Simulation summary

formula & method & remark & result \\
\hline
trigonal CaMg$_2$N$_2$(0001) with a tetragonal TiAl$_3$(101) overlayer & r2SCAN+rVV10 with HSE06 band edges & this method failed a lab check: a barrier's change between two metals on one substrate & electron Schottky barrier 1.41 eV; hole Schottky barrier 1.89 eV \\
Pmc21 AlInN2(100) [wurtzite (11-20)] on F-43m AlAs(110) & r2SCAN+rVV10 with HSE06 band edges & - & valence band step from AlAs to AlInN$_2$ -0.62 eV; conduction band step from AlAs to AlInN$_2$ -0.08 eV \\